DFT results

crystal, symmetry, system, theory, result
Pd2La2Mg, #127, -, PBEsol, density of states N(E) averaged over approximately EF ± 0.4 eV 0.688 states/eV per atom
NiPd2Co7, #156, "Cu substituting for Co (CuCo) (site 4 of 7), 3.57% Cu-doped", vdW-DF, density of states N(E) averaged over approximately EF ± 0.4 eV 0.983 states/eV per atom; spin polarization around the Fermi energy -63.93 %; total magnetization of the cell 50.15 μB; highest spin moment of any atom 1.744 μB